First-principles data

* CH3COOH on the clean Ti(0001) surface, non-dissociative adsorption, θ = 0.84 nm⁻²: rev-vdW-DF2 (remark: the same calculation in r2SCAN+rVV10 missed its lab check; the program warned about an electronic state; at best metastable, as a reacted form is lower in r2SCAN+rVV10) adsorption energy (negative if bound) -2.78 eV
* Mo(CO)6-treated amorphous SiO2 (4.1 OH/nm², Mo(CO)5 adsorbed, CO released), H2 adsorbed, lateral cell area: 1.45 nm²: rev-vdW-DF2//r2SCAN+rVV10 (remark: not checked against measurements; one patch of a glass that a learned potential made; the slab has a lower form) molecular adsorption energy (negative if bound) -0.12 eV
* molybdenum (110) surface, bare before adsorption, with 10.7 × 10¹⁴ S atoms/cm² adsorbed, reaction H2S(g) → S(surface) + H2(g), in-plane supercell area: 0.84 nm2: RPBE//r2SCAN+rVV10 (remark: r2SCAN+rVV10 missed its lab check) mean reaction energy (from zero up to this coverage) -1.75 eV
* the reaction Rh(EtCp)(cod)* → Rh(cod)* + (EtCp)* on Rh(211), cod: 1,5-cyclooctadiene: harmonic transition-state theory on r2SCAN+rVV10//rev-vdW-DF2 (remark: the same calculation in rev-vdW-DF2 missed its lab check on barriers; the barrier may be far too high, as the path may not begin at the reactant's lowest pose; the slab's lower magnetic state isn't used) log10 of the forward rate constant in s⁻¹ (200 °C) 8.2, log10 of the forward rate constant in s⁻¹ (300 °C) 9.1, log10 of the forward rate constant in s⁻¹ (400 °C) 9.7, log10 of the backward rate constant in s⁻¹ (300 °C, per site at unit coverages) -6.6, log10 of the reaction probability per collision from the gas (300 °C) 0.0
* amorphous In-Ga-Zn oxide (In:Ga:Zn = 5:1:3), O atom (neighbours Ga at 1.84 Å (which has 4 O), Ga at 1.91 Å (3 O), In at 2.16 Å (6 O); 3.09 Å from the defect) at an O vacancy (charge 0; the missing O was bonded to 2 In, 1 Ga and 1 Zn; nearest metals Ga at 1.7 Å, Zn at 1.7 Å, In at 2.5 Å, In at 3.0 Å and Ga at 3.5 Å), 1 eV broadening, energy scale calibrated to ZnO's measured peak: r2SCAN with a full core hole (remark: such values missed their lab check; a learned potential made the glass) onset of the O K-edge absorption (where the cross-section reaches 0.25 Mb) 532.10 eV, centroid of the O K-edge absorption (over 528 to 548 eV) 538.54 eV, peak energy of the O K-edge absorption (1st of 4 peaks) 535.4 eV, peak energy of the O K-edge absorption (2nd of 4 peaks) 536.9 eV, peak energy of the O K-edge absorption (3rd of 4 peaks) 538.7 eV, peak energy of the O K-edge absorption (4th of 4 peaks) 545.7 eV
* tetragonal (P4mm) BaTiO$_{3}$(001) sandwiched between short-circuited Au(001) electrodes, 16 cation planes thick, ending in TiO2 below and BaO above, fcc Au strained to fit the film, abrupt single-domain model: r2SCAN+rVV10 (remark: not checked against measurements) lower principal strain of the electrode to fit the film (positive if tensile) -3.6 %, higher principal strain of the electrode to fit the film (positive if tensile) -3.6 %
* cyclo-C(CHC)CCCHCHCH adsorbed on Ru(10$\bar{1}$1): optB88-vdW//rev-vdW-DF2 (remark: the same calculation in rev-vdW-DF2 missed its lab check) formation energy (against CH4(g) and H2(g)) 7.24 eV
* HfF$_{4}$(100) slab, reaction Hf* + F* + Hacac(g) → Hf(acac)* + HF(g) at a top Hf atom (originally bonded to 6 F), in-plane supercell area: 1.52 nm2: rev-vdW-DF2//r2SCAN+rVV10 (remark: not checked against measurements) reaction energy of the ligand's uptake -1.00 eV
* In-Nb co-doped m-HfO$_{2}$ (P21/c), 6.25 cat% In and 6.25 cat% Nb, fully relaxed Hf$_{28}$In$_{2}$Nb$_{2}$O$_{64}$ supercell, one special quasi-random structure: r2SCAN+rVV10 mean Born effective charge of In 3.67 e, mean Born effective charge of Hf 5.16 e, mean Born effective charge of Nb 6.19 e, mean Born effective charge of O -2.57 e
* gaseous IrMe⁺, quartet, cation of: methyliridium: ωB97X-D3(BJ) zero-point energy 0.942 eV, lowest harmonic wavenumber 572 cm-1, highest harmonic wavenumber 3132 cm-1
* amorphous Ta$_{2}$O$_{5}$ with 4.7 OH/nm², reaction O-H* + HfCl4 → O-HfCl3* + HCl at a full inhibitor layer of acetylacetone (enol) (bound by Hacac + OH* → C5H7O2* + H2O; 3.1 per nm²), lateral cell area 1.27 nm², under 10 Pa of gas: transition-state theory on r2SCAN+rVV10 (remark: not checked against measurements; one patch of a glass that a learned potential made; the slab has a lower form; with estimated vibrations) log10 of the rate constant of desorption of the gaseous product in s⁻¹ (250 °C) 11.9, log10 of the reaction probability per collision (250 °C) 0.0
* Gd-doped polar orthorhombic ZrO$_{2}$ (Pca2₁) with Gd on 6.25% of cation sites and charge-compensating vacancies on 1.56% of O sites, (111) film, -1% biaxial strain, Zr$_{30}$Gd$_{2}$O$_{63}$ SQS cell, homogeneous polarization switching via Pbcm with O crossing the cation planes: r2SCAN+rVV10 (remark: this method missed its lab check; real films switch at far lower fields) intrinsic coercive field from the path's steepest slope (forward) 15.2 MV/cm, intrinsic coercive field from the path's steepest slope (backward) 13.3 MV/cm
* gaseous TiFCl2, name: dichlorofluorotitanium: ωB97X-D3(BJ) Hirshfeld charge on the Ti atom 0.59 e, Hirshfeld charge on the F atom -0.23 e, Hirshfeld charge on each Cl atom -0.18 e, Hirshfeld spin population on the Ti atom 0.99, Hirshfeld spin population on the F atom 0.00, Hirshfeld spin population on each Cl atom 0.01
* gas-phase reaction e + InH$_{2}$Cl → InHCl + H⁺ + 2e: CCSD(T)//ωB97X-D3(BJ) (remark: not checked against measurements) thermochemical threshold energy at 0 K 16.54 eV
* gas-phase dissociative electron attachment e⁻ + GaCl2(Me-amd) → GaCl2⁻ + Me-amd, Me-amd: N,N'-dimethylacetamidinato: PBE0-D3(BJ)//ωB97X-D3(BJ) (remark: not checked against measurements) thermochemical threshold energy at 0 K 1.03 eV
* bixbyite indium sesquioxide, iron substituting for indium (Fe$_{In}$), S6-symmetric In site, charge +2, 3 unpaired electrons, no free-carrier scattering, 1e20 defects/cm³, 300 K, relaxation-time approximation: PBEsol (partly with r2SCAN force constants) + T-matrix and Boltzmann transport (remark: the same calculation in r2SCAN missed its lab check on dopants that give free carriers; the defect's scattering is probably a little low; leaves out scattering by the defect's spin or reorientation; the change in the bonds probably reaches beyond the atoms calculated) phonon frequency (below which 50% of the heat is carried) 1.3 THz, phonon mean free path (below which 50% of the heat is carried) 130 nm
* adsorbate-free MnO(100), top Mn atom (originally bonded to 5 O), in-plane supercell area: 1.35 nm2: r2SCAN+rVV10 Bader charge of the Mn atom 1.43 e, length of the Mn atom's shortest bond to the surface 2.17 Å
* the aqueous conversion of [Mn(C4H4O6)(H2O)3] (octahedral, sextet, ligand bound by 1 alcohol OH and 2 carboxyl O, protonated at alcohol O and coordinated alcohol O) to [Mn(C4H4O6)(H2O)5] (octahedral, sextet, ligand bound by 1 carboxyl O, protonated at alcohol O ×2), balanced by liquid water; ligand, in any protonation state: L-tartrate: PBE0-D3(BJ)/SMD//B3LYP-D4 with no outer waters (remark: not checked against measurements) standard Gibbs energy change at 25 °C 15.3 kJ/mol
* one N atom replacing one O atom in amorphous In-Ga-Zn oxide (In:Ga:Zn atomic ratio 2:1:2), O site, original bond lengths 1.90 Å (Ga), 2.04 Å (In), 2.11 Å (In): DFT-HSE06 (remark: a learned potential made the glass; not checked against measurements, and a related check on crystals missed; one site in one model) transition level above valence band (+1/-1) 1.29 eV
* C2 Cl5 La4 (No. 71), r2SCAN-relaxed structure, a < b < c: r2SCAN with spin–orbit coupling (remark: without dispersion, so weakly bound layers or chains may lie too far apart) ballistic conductance per area (across the (111) plane) 0.188 ×10¹⁵ S/m²
* imidazole adsorbed on Si(100)-(2×1), with one Cl on each dimer atom, coverage 0.85 per nm², intact: r2SCAN+rVV10 (remark: a bond of the surface opens) shortest bond from adsorbate N to surface Si 1.83 Å, largest change in C-N bond length on adsorption -0.034 Å, largest change in C-C bond length on adsorption -0.013 Å
* gas-phase silylation Ni(tmeda)Cl2 + Si2H6 → Ni(tmeda)(SiH3)Cl + SiH3Cl, tmeda: tetramethylethylenediamine: ωB97M-V//ωB97X-D3(BJ) (remark: not checked against measurements) activation enthalpy at 298 K (from separated reactants, triplet path) 111.2 kJ/mol
* InGaZnO$_{4}$ (amorphous), Ga atom (bonded to 4 O; 3.05 Å from the defect) at interstitial H (charge +1; as a hydroxyl; nearest metals In at 2.4 Å, In at 2.6 Å, Ga at 2.9 Å, In at 3.0 Å and Ga at 3.1 Å): HSE06 on r2SCAN geometries (remark: such values missed their lab check; a learned potential made the glass) quadrupole coupling C_Q of ⁷¹Ga -23.8 MHz
* the reaction NH2N* → NHN* + H* on Cu(111): r2SCAN+rVV10//rev-vdW-DF2 (remark: not checked against measurements) reaction energy (each species adsorbed separately) 0.44 eV